Task: estimate the scalar-relativistic r²SCAN result for a free pair of neutral titanium and gold atoms (lowest electronic state found, spin-unrestricted).
Answer: N↑ − N↓ at 0.3 Å separation 3, N↑ − N↓ at 0.35 Å separation 3, N↑ − N↓ at 0.4 Å separation 1, N↑ − N↓ at 0.45 Å separation 1, N↑ − N↓ at 0.5 Å separation 3 and N↑ − N↓ at 0.6 Å separation 5

Q: What does scalar-relativistic MP2 give for a free pair of neutral iron and hafnium atoms (lowest electronic state found, spin-unrestricted) (remark: unlike r2SCAN's)?
A: The N↑ − N↓ at 0.3 Å separation is 2.